First-principles data

| Crystal | Case | Theory | Remark | P 2p core-level shift relative to the perfect crystal [eV] | Initial-state contribution to the P 2p core-level shift relative to the perfect crystal [eV] | Final-state term of the P 2p CLS (referenced to the defect-free bulk) [eV] |
|---|---|---|---|---|---|---|
| GaP | O-O pair (O_P–O_P), charge +2, atom: P with 4 Ga at 2.35 to 2.43 Å, 3.7 Å from the defect | r2SCAN ΔSCF | such values missed their lab check, which had only other elements; one k-point can split like atoms by about 0.3 eV | 0.59 | 0.63 | -0.04 |